DFT results

When tetragonal AgCu2PS4 [I-4] is calculated with r²SCAN, the net magnetic moment is 0.00 μB per atom.
We ran r²SCAN on monoclinic Cu2Al2Se3S [C2] and found that its net magnetic moment is 0.00 μB per atom.
We ran r²SCAN+rVV10 on HfTi4Te10 [C2/m] and found that its net magnetic moment is 0.00 μB per atom.
When tetragonal VZn [P4/mmm] is calculated with r²SCAN, the net magnetic moment is 0.00 μB per atom.
We ran r²SCAN0 on rhombohedral BiAlO3 [R3c] and found that its net magnetic moment is 0.00 μB per atom.
We ran HSE06 on trigonal LaTiSbO6 [P312] and found that its net magnetic moment is 0.00 μB per atom.
When tetragonal TiV2C [P4/nmm] is calculated with GGA-PBEsol, the net magnetic moment is 0.00 μB per atom.
When rhombohedral ScIn2S4 [R-3m] is calculated with r²SCAN+rVV10, the net magnetic moment is 0.00 μB per atom.
When LiTl5O8 [F-43m] is calculated with HSE06, the net magnetic moment is 0.00 μB per atom.
When tetragonal Au3Pb [I4/mmm] is calculated with r²SCAN, the net magnetic moment is 0.00 μB per atom.
We ran r²SCAN on CaZn2Ge2 [I4/mmm] and found that its net magnetic moment is 0.00 μB per atom.
When monoclinic Sr4GeN4 [C2/c] is calculated with r²SCAN+rVV10, the net magnetic moment is 0.00 μB per atom.
When orthorhombic Bi2Ga4O9 [P2_12_12] is calculated with r²SCAN, the net magnetic moment is 0.00 μB per atom.
When orthorhombic ScHf3 [Cmcm] is calculated with r²SCAN, the net magnetic moment is 0.00 μB per atom.
When Yb2FeS4 thiospinel is calculated with r²SCAN, the net magnetic moment is 0.86 μB per atom.
We ran r²SCAN on tetragonal LaCoNiAs2 [P4/nmm] and found that its net magnetic moment is 0.00 μB per atom.